Simulation summary

Crystal	Space group	System	Functional	Remark	Result
alpha-gallium sesquioxide	-	point defect Cr_Ga, neutral defect with 3 unpaired electrons, concentration 1 × 10²⁰ cm⁻³	r2SCAN + T-matrix and Boltzmann transport	this method missed its lab check; leaves out scattering by the defect's spin or reorientation	mean phonon-defect scattering rate at 1.5 THz (force-constant perturbation only) 0.11 ns⁻¹; mean phonon-defect scattering rate at 2 THz (force-constant perturbation only) 0.36 ns⁻¹; mean phonon-defect scattering rate at 3 THz (force-constant perturbation only) 1.9 ns⁻¹; mean phonon-defect scattering rate at 4 THz (force-constant perturbation only) 11 ns⁻¹; mean phonon-defect scattering rate at 6 THz (force-constant perturbation only) 16 ns⁻¹; mean phonon-defect scattering rate at 8 THz (force-constant perturbation only) 12 ns⁻¹
magnesium monoxide (MgO)	-	point defect Re_Mg, defect conc. 1E20/cm3, q = +2, 3 unpaired e⁻, excl. free-carrier scattering	r2SCAN + T-matrix and Boltzmann transport	this method missed its lab check on dopants that give free carriers; the defect's scattering is probably a little low; leaves out scattering by the defect's spin or reorientation	mean phonon-defect scattering rate at 2 THz (force-constant perturbation only) 0.046 ns⁻¹; mean phonon-defect scattering rate at 3 THz (force-constant perturbation only) 0.25 ns⁻¹; mean phonon-defect scattering rate at 4 THz (force-constant perturbation only) 0.84 ns⁻¹; mean phonon-defect scattering rate at 6 THz (force-constant perturbation only) 6.0 ns⁻¹; mean phonon-defect scattering rate at 8 THz (force-constant perturbation only) 43 ns⁻¹; mean phonon-defect scattering rate at 12 THz (force-constant perturbation only) 170 ns⁻¹
zinc monoxide (ZnO)	-	point defect Cr_Zn, defect conc. 1E20/cm3, q = +2, 2 unpaired e⁻, excl. free-carrier scattering	r2SCAN + T-matrix and Boltzmann transport	this method missed its lab check on dopants that give free carriers; the defect's scattering is probably a little low; leaves out scattering by the defect's spin or reorientation	mean phonon-defect scattering rate at 1.5 THz (force-constant perturbation only) 1.3 ns⁻¹; mean phonon-defect scattering rate at 2 THz (force-constant perturbation only) 4.5 ns⁻¹; mean phonon-defect scattering rate at 3 THz (force-constant perturbation only) 47 ns⁻¹; mean phonon-defect scattering rate at 4 THz (force-constant perturbation only) 55 ns⁻¹
bixbyite diindium trioxide	#206	point defect Pb_In, In site with C2 symmetry, charge state +1, free-carrier scattering neglected, defect concentration 1 × 10²⁰ cm⁻³	PBEsol (partly with r2SCAN force constants) + T-matrix and Boltzmann transport	the same calculation in r2SCAN missed its lab check on dopants that give free carriers; the defect's scattering is probably a little low	mean phonon-defect scattering rate at 0.5 THz (force-constant perturbation only) 0.0025 ns⁻¹; mean phonon-defect scattering rate at 1 THz (force-constant perturbation only) 0.040 ns⁻¹; mean phonon-defect scattering rate at 1.5 THz (force-constant perturbation only) 0.20 ns⁻¹; mean phonon-defect scattering rate at 2 THz (force-constant perturbation only) 0.68 ns⁻¹; mean phonon-defect scattering rate at 3 THz (force-constant perturbation only) 4.8 ns⁻¹; mean phonon-defect scattering rate at 4 THz (force-constant perturbation only) 7.5 ns⁻¹
3C-carborundum	#216	point defect Co_Si, charge state q = 0, spin S = 1/2, defect density 1×10²⁰ cm⁻³	PBEsol (partly with r2SCAN force constants) + T-matrix and Boltzmann transport	the same calculation in r2SCAN missed its lab check; leaves out scattering by the defect's spin or reorientation; rough, as its spin state depends on the k-points; rough, as an atom is too loosely held to be harmonic	mean phonon-defect scattering rate at 2 THz (force-constant perturbation only) 140 ns⁻¹; mean phonon-defect scattering rate at 3 THz (force-constant perturbation only) 140 ns⁻¹; mean phonon-defect scattering rate at 4 THz (force-constant perturbation only) 130 ns⁻¹; mean phonon-defect scattering rate at 6 THz (force-constant perturbation only) 110 ns⁻¹; mean phonon-defect scattering rate at 8 THz (force-constant perturbation only) 110 ns⁻¹; mean phonon-defect scattering rate at 12 THz (force-constant perturbation only) 71 ns⁻¹
IGZO (ZnInGaO₄)	#160	point defect Ca_Ga, modeled as ordered, q = -1 defects at 1E20/cm³, no phonon scattering by electrons or holes	HSE06 (partly with r2SCAN force constants) + T-matrix and Boltzmann transport	the same calculation in r2SCAN missed its lab check on dopants that give free carriers; the defect's scattering is probably a little low; the real, disordered material conducts heat much less well	mean phonon-defect scattering rate at 1.5 THz (force-constant perturbation only) 0.73 ns⁻¹; mean phonon-defect scattering rate at 2 THz (force-constant perturbation only) 4.9 ns⁻¹